Calculated properties

At the r2SCAN with HSE06 band edges level, S on O's site in bixbyite In2O3 (Ia-3) (with chemical potentials relative to the elements of 0 eV for S and 0 eV for O) (remark: not checked against measurements) shows a defect formation energy at the valence band maximum (q = +2) of 0.34 eV, a defect formation energy at the valence band maximum (q = +1) of 2.15 eV, a defect formation energy at the valence band maximum (q = 0) of 3.32 eV and a formation energy with the Fermi level at midgap of 2.94 eV. At the r2SCAN ΔSCF level, an O atom (neighbours Ga at 1.88 Å (which has 5 O), Ga at 1.88 Å (4 O), Ga at 1.97 Å (5 O)) in amorphous Ga-Zn oxide (Ga:Zn = 5:1) (defect-free, quenched sample 1) (remark: not checked against measurements; a learned potential made the glass) shows an oxygen 1s core-level binding energy minus its mean value in the film without defects of 0.29 eV. According to rev-vdW-DF2//r2SCAN+rVV10, ZrCl4 on the (101) surface of α-cristobalite SiO2 carrying 4.9 F atoms per nm² (molecular adsorption, coverage 0.61 nm⁻²) (remark: not checked against measurements) has an E_ads (negative for stable adsorption) of -0.34 eV. According to HSE06, La5B2N6 (C2/m) (r2SCAN-optimized geometry with lattice parameters b < c < a) has a resistivity scaling figure of merit ρλ (constant-λ approximation, from orientation-averaged σ) of 69.0 ×10⁻¹⁶ Ω m². According to binary-encounter-Bethe (BEB) theory on Hartree-Fock orbitals with an ωB97M-V threshold, gaseous NiCpH (name: (cyclopentadienyl)hydridonickel) (remark: not checked against measurements; its ionization threshold is unsure; Hartree-Fock's electronic state may differ from DFT's) has a total ionization cross section at an incident electron energy of 70 eV of 13.3 Å², a total ionization cross section at an incident electron energy of 100 eV of 13.1 Å², a total ionization cross section at an incident electron energy of 200 eV of 10.8 Å², a total ionization cross section at an incident electron energy of 500 eV of 6.69 Å² and a total ionization cross section at an incident electron energy of 1000 eV of 4.17 Å². According to PBEsol ΔSCF on r2SCAN+rVV10 geometries, a surface Ru atom (bonded to H, 6 Al and 4 Ru, and to C and N of the adsorbate; 0.2 Å above the adsorbate-free surface's top heavy atom) beside reacted Ta(NMe2)5 (split into C8H24N4Ta (on Al and Ru), C2H5N (on Al and Ru) and H (on Ru)) on bare RuAl(110) (coverage 1.00 per nm²) (remark: its lab check passed, but had no case like this; other products may be lower) has an E_B(Ru 3d5/2) − E_B(substrate Ru 3d5/2) of 0.86 eV. At the LAK on r2SCAN geometries level, an In atom (neighbours O at 2.08, 2.14, 2.23, 2.26, 2.27 and 2.36 Å; nearest metal Zn at 2.99 Å; 5.22 Å from the defect) at an O vacancy holding one H (charge 0; as H on metal; the missing O was bonded to 1 Ga and 2 Zn; nearest metals Ga at 1.8 Å, Zn at 2.1 Å, Zn at 2.7 Å, Zn at 2.8 Å and Zn at 3.7 Å) in amorphous In-Ga-Zn-O (In:Ga:Zn = 1:1:2) (remark: not checked against measurements; a learned potential made the glass; it may ionize in a larger cell; the isotropic part lacks core polarization; this form is never the stable one in HSE06) shows an isotropic hyperfine parameter a for In-115 of 93.0 MHz, a principal ¹¹⁵In hyperfine coupling constant of least magnitude of 91.0 MHz, a principal ¹¹⁵In hyperfine coupling constant of intermediate magnitude of 91.0 MHz and a principal ¹¹⁵In hyperfine coupling constant of greatest magnitude of 96.0 MHz. At the r2SCAN level, the point defect Au_i in sinoite (disilicon dinitride oxide) (remark: this charge state isn't settled) shows a Bader charge of the Au atom in charge state -3 of -1.03 e. At the r2SCAN+rVV10//rev-vdW-DF2 level, IrF3* dissociation to IrF2* + F* at the (111) surface of iridium (remark: the same calculation in rev-vdW-DF2 missed its lab check) shows an E_a from the adsorbed reactant of 0.71 eV. According to RPBE//r2SCAN+rVV10, the reaction Rh(HCOO)* + HCOOH(g) → Rh(HCOO)2* + 0.5 H2(g) at the added Rh atom (originally bonded to 3 Rh) on Rh(111) with an adatom (1.55 nm² cell) (remark: not checked against measurements; its electronic state is in doubt; r2SCAN+rVV10's magnetism here may be an artefact) has a ΔE_uptake of the ligand of -0.14 eV. At the transition-state theory on r2SCAN+rVV10 level, the reaction C3H9Si* + H2 → C3H10Si + H* at a full inhibitor layer of (dimethylamino)trimethylsilane (bound by SiMe3(NMe2) + H* → SiC3H9* + C2H7N; 3.0 per nm²) on hydroxylated monoclinic ZrO2(-111), with 4.5 bridging OH per nm² (1.33 nm² cell, gas at 10 Pa) (remark: this method missed its lab check on layers' densities and losses; with estimated vibrations) shows a log₁₀ of the Arrhenius prefactor for the surface reaction starting from the adsorbed state, in s⁻¹, at 250 °C of 8.7 and a log10 of the first-order rate constant for reaction of the adsorbed species, in s⁻¹, at 250 °C of -11.1. According to ωB97M-V//ωB97X-D3(BJ), the reaction HfH2Cl(g) + e⁻ → HfH2⁻(g) + Cl(g) (remark: not checked against measurements) has a thermodynamic energy threshold E_thr at 0 K of 4.86 eV. According to HSE06 (partly with r2SCAN force constants) + T-matrix and Boltzmann transport, the point defect Cr_i in zinc-blende boron monophosphide (charge q = 0, n_def = 1×10²⁰ cm⁻³) (remark: the same calculation in r2SCAN missed its lab check; from a small supercell, whose images affect the defect strongly) has a κ_L at 200 K of 303 W m-1 K-1, a κ_L at 400 K of 142 W m-1 K-1 and a κ_L at 600 K of 102 W m-1 K-1. At the transition-state theory on rev-vdW-DF2//r2SCAN+rVV10 level, the reaction BuCCH → C6H9* + H* (by C-H scission, with the H going to the surface's N; BuCCH = 1-hexyne) on pristine (100) surface of TiN (1.16 nm² surface unit cell, gas-phase pressure of 10 Pa) (remark: this method missed its lab check on sticking probabilities; with estimated vibrations) shows a log10 of the first-order rate constant for reaction of the adsorbed species, in s⁻¹, at 250 °C of 4.6. At the r2SCAN+rVV10//rev-vdW-DF2 level, HCOOH* dissociation to CHOH* + O* at the (110) surface of molybdenum (remark: the same calculation in rev-vdW-DF2 missed its lab check) shows an E_a from the adsorbed reactant of 0.40 eV and an energy of the activated complex relative to the reactant in the gas phase of -1.54 eV. According to HSE06 on r2SCAN geometries, an In atom (bonded to 5 O and 1 H; to 6 O without the defect; 1.99 Å from the defect) at an O vacancy holding one H (charge +1; as H on metal; the missing O was bonded to 2 In and 2 Ga; nearest metals Ga at 2.0 Å, In at 2.1 Å, Ga at 2.3 Å, In at 2.7 Å and Ga at 3.3 Å) in a-In-Ga-O (cation ratio In:Ga = 3:1) (remark: such values missed their lab check, which had only other elements; a learned potential made the glass) has a ¹¹⁵In C_Q of -180 MHz. According to ωB97M-V/C-PCM//B3LYP-D4, the aqueous reaction SiF3(N(SiH3)2) + H3PO4 → SiF3(OP(O)(OH)2) + SiH3(NHSiH3) (undissociated molecules at 1 mol/L in pure water, no explicit solvent) (remark: checked against only a few measurements) has a reaction free energy at 25 °C of -17.0 kJ/mol. According to ωB97X-D3(BJ), the gas-phase oxidative addition Rh(CH2CHCH2)(CO) + Si2H6 → Rh(CH2CHCH2)(SiH3)2(CO) (remark: the bond is only partly broken in the product) has a Hirshfeld charge of the rhodium atom in the product of 0.19 e. At the HSE06 level, the point defect B_Ge in α-quartz germanium(IV) oxide (charge 0, spin 1/2, about C1 symmetry, nucleus: O with 1 Ge at 1.78 Å, with the most spin) shows a N_p↑ − N_p↓ in the atom's PAW sphere of 0.743 electrons. At the LAK on r2SCAN geometries level, an O atom (bonded to 1 In, 1 Ga and 2 Zn; 3.00 Å from the defect) at interstitial H (charge -1; as a hydroxyl; nearest metals Zn at 2.4 Å, Zn at 2.6 Å, In at 2.8 Å, Zn at 3.2 Å and In at 3.3 Å) in a-InGaZnO4 at a low density of 5.53 g/cm³ (remark: such values missed their lab check; a learned potential made the glass; metals trap two of the electrons, and in HSE06 such forms are almost never as stable as charge +1) shows a ¹⁷O NMR quadrupolar coupling parameter C_Q of 2.33 MHz. At the HSE06 level, Cr interstitial within a freestanding 2H-MoS2 monolayer (remark: the same atoms are lower as another defect; not checked against measurements) shows a binding energy of the free neutral atom to the sheet (positive if bound) of -1.68 eV. According to r2SCAN on HSE06 geometries, the C_i–C_i pair in 4H-carborundum (4H polytype, charge +1, spin 1/2, about Cs symmetry, nucleus: C with 1 C at 1.39 Å and 3 Si at 1.88 to 1.89 Å, 1.39 Å from the atom with the most spin) (remark: in a test radical the isotropic part was over 25% off the all-electron value) has an A_iso(¹³C) of 6.23 MHz and a dipolar ¹³C hyperfine coupling constant T (A∥ = a_iso + 2T) of 11.0 MHz. According to DD-r2SCAN, the point defect Sb_N in β-trisilicon tetranitride (P6_3/m) (N site with Si coordination number 3 and average bond distance 1.74 Å, supercell moment 1 μB for charge -3, 0 μB for charge -4) (remark: it has rearranged away from the named sites; one charge is never the lowest (negative U); an unsure charge correction; such values missed their lab check) has a vertical optical emission energy, conduction band to defect, charge -3 before capture of 0.27 eV, a vertical defect-to-conduction-band transition energy, initial charge -4 of 2.11 eV, a vertical emission energy for radiative capture of a hole by the defect in charge state -4 of 4.84 eV and a vertical optical transition energy for hole ionization at q = -3 of 6.68 eV. According to rev-vdW-DF2, a single P atom adsorbed on suspended single-layer black phosphorus (remark: not checked against measurements) has a formation energy when neutral (from black P) of 1.49 eV and a formation energy when neutral (with P from the monolayer itself) of 1.38 eV. At the RPBE//r2SCAN+rVV10 level, the etch step (*Ge)(*Si)SiF2 + HF(g) → (*Ge)SiF3 + *SiH (HF breaking the Si-Si back bond; once the site has reacted with 1 F2; Ge in place of one of the site's Si neighbours) on fluorine-passivated Si(100)-2×1 surface with one fluorine atom on each dimer atom (1.18 nm² surface cell) (remark: not checked against measurements) shows an adsorption energy ΔE_ads of the unreacted species (more negative = more strongly bound) of 0.09 eV and an energy of reaction (infinitely separated reactants to product) of -0.77 eV. At the r2SCAN with HSE06 band edges level, the point defect Si_i in YAG (yttrium aluminium garnet) (Ia-3d) (at the chemical-potential limit giving the lowest formation energy, Δμ(Si) = 0 eV (elemental reference)) (remark: a lower state may be missing; an unsure finite-size correction; not checked against measurements) shows a defect formation energy at the valence band maximum (q = +4) of -9.88 eV, a defect formation energy at the valence band maximum (q = +3) of -5.87 eV and a formation energy with the Fermi level at midgap of 2.63 eV. At the B2GP-PLYP-D3(BJ)//ωB97X-D3(BJ) level, dissociative electron ionisation of an isolated Hf(O)H molecule into HfH⁺, atomic oxygen and 2 outgoing electrons (remark: not checked against measurements) shows a thermodynamic energy threshold E_thr at 0 K of 14.70 eV. At the r2SCAN + T-matrix and Boltzmann transport level, the point defect Zn_Ga in ZB gallium monoarsenide (net charge -1 per defect, number density 1 x 10^20/cm^3, scattering by free charge carriers excluded) (remark: this method missed its lab check on dopants that give free carriers; the defect's scattering is probably a little low; the change in the bonds probably reaches beyond the atoms calculated) shows a κ_L at 200 K of 60.0 W m-1 K-1, a κ_L at 400 K of 28.2 W m-1 K-1 and a κ_L at 600 K of 18.0 W m-1 K-1. At the PBEsol ΔSCF on r2SCAN+rVV10 geometries level, a surface Ni atom (bonded to H, 6 Al and 4 Ni, and to B of the adsorbate; 0.1 Å below the adsorbate-free surface's top heavy atom) beside reacted B2H6 (split into B2H5 (on Al and Ni) and H (on Ni)) on bare, unpassivated (110) NiAl (adsorbed at an areal density of 1.08/nm²) (remark: its lab check passed, but had no case like this; other products may be lower) shows a Ni 2p3/2 core-level binding energy (CLBE, Fermi-level reference, aligned to one measured peak) of 852.90 eV and an E_B(Ni 2p3/2) − E_B(substrate Ni 2p3/2) of 0.03 eV. According to transition-state theory on r2SCAN+rVV10, the reaction O-H* + Hf(OtBu)4 → O-Hf(OtBu)3* + tBuOH (Hf(OtBu)4 = tetrakis(tert-butoxo)hafnium) at a full inhibitor layer of ethanol (bound by EtOH + OH* → C2H5O* + H2O; 5.9 per nm²) on amorphous HfO2 film surface with an areal OH density of 6.7/nm² (1.19 nm² surface unit cell, gas-phase pressure of 10 Pa) (remark: not checked against measurements; a lower path may exist; crowded by its periodic images; from a constrained structure, not a true saddle; one patch of a glass that a learned potential made; the final products' energy is unknown; with estimated vibrations) has a log10 of the net rate per site in s⁻¹ at 150 °C, ignoring competing reactions of -61.0, a log10 of the net rate per site in s⁻¹ at 250 °C, ignoring competing reactions of -50.9 and a log10 of the net rate per site in s⁻¹ at 350 °C, ignoring competing reactions of -44.1. At the ωB97X-D3(BJ) level, gaseous SnMe3(SiH3) (name: trimethyl(silyl)tin) shows a vibrational zero-point energy of 3.631 eV. At the LDA level, polar orthorhombic (Pca21) HfO2 with Cd on 9.38% of the cation sites and compensating vacancies on 4.69% of the O sites (unstressed, one Hf29Cd3O61 special quasi-random structure, single-domain, long axis labelled 1, positive 3 along the polarization relative to the fluorite parent phase) (remark: not checked against measurements) shows an elastic constant C44 of 77 GPa, an elastic constant C55 of 69 GPa and an elastic constant C66 of 101 GPa.